amorphous InGaZnO4 of low density (5.24 g/cm³), O atom (bonded to 1 Ga and 3 Zn; 3.61 Å from the defect) at interstitial H (charge -1; as H on metal; nearest metals Ga at 1.6 Å, Zn at 3.1 Å, Zn at 3.2 Å, Ga at 3.2 Å and Zn at 3.3 Å); LAK on r2SCAN geometries (remark: such values missed their lab check; a learned potential made the glass; usually not the lowest form at this charge); NQCC C_Q for ¹⁷O 2.01 MHz